Crystal & Case & Theory & Total spin-up minus spin-down population of the Hf atoms [electrons] & Total spin-up minus spin-down population of the O atoms [electrons] & Total spin-up minus spin-down population of the S atoms [electrons] & Total spin-up minus spin-down population of the Ti atoms [electrons] \\
\hline
m-hafnium oxide & S-on-O substitution adjacent to a Ti-on-Hf substitution, Q = -2, S = 1, O site, CN 3, avg. d(O–Hf) = 2.08 Å, ~C1 & HSE06 & 0.14 & 0.26 & 0.03 & 1.57 \\